Crystal & System & Method & Remark & Result \\
\hline
unsupported 6-cation-layer ZrO2 (001) slab cleaved from the antipolar Pbca phase & both faces clean, 1 O vacancy and 2 substitutional La (Zr site, mid-film) per 53 Å² cell, (hkl) in the 10.1 × 5.3 × 5.1 Å setting & LDA on r²SCAN+rVV10 geometries & not checked against measurements; the doped film is only metastable & E_sol (from h-La2O3, releasing m-ZrO2) 0.233 eV per La; abs. change in face-to-face E_vac offset (doped vs. undoped) 0.44 eV \\
M-phase (P21/c) HfO2 (001) film with 6 layers of metal ions and vacuum on both sides & 2×1 in-plane supercell, bare slab, 1 La replacing Hf plus 1 F replacing O in a 53 Å² cell, dopants in the film's middle layers & one-shot HSE06 on r²SCAN+rVV10 orbitals and geometries & not checked against measurements & E_sol(La), hexagonal La2O3 and HF consumed, monoclinic HfO2 and H2O released 0.190 eV per La \\
unsupported (101) nanosheet comprising 6 cationic layers of t-Hf0.5Zr0.5O2 (P42/nmc) & indexed on a 3.6 × 3.6 × 5.2 Å cell, Hf and Zr in alternate planes, 1×2 cell, bare, doped with 2 La for Hf and 1 O vacancy per 90 Å² cell, dopants in the outermost cation layer at the face with the lower vacuum level before doping & PBEsol on r²SCAN+rVV10 geometries & not checked against measurements & E_sol (from h-La2O3, releasing m-HfO2) -1.481 eV per La; doping-induced change in the vacuum-level step (face with the higher undoped vacuum level minus face with the lower) 0.64 eV \\